Calculated properties

[vdW-DF-cx] tetragonal IrRhCo₂ (space group I-4m2), (100) surface plane, 7.2 Å film: density of states within about 0.2 eV of the Fermi level = 1.704 states/eV per atom, spin polarisation near the Fermi level = -23.70 %, largest spin moment on one atom = 1.789 μB